Calculated properties

1. cubic SiC (3C, F-43m) with 3.12% of the carbon atoms replaced by lead (1.5×10²¹ cm⁻³), neutral dopants in a periodic supercell, undoped r2SCAN lattice parameters, without SOC: DFT-r2SCAN (remark: not checked against measurements; the valence band edge is ill-defined) theoretical Ē(Pb p, gap) − E_V 0.88 eV, theoretical onset of the Pb p impurity band in the band gap, measured from the valence band top 0.49 eV, theoretical maximum energy of the Pb p level in the gap above the VBM 1.17 eV, in-gap Pb p-level filling 100 %, Pb p gap level, fraction on Pb 31 %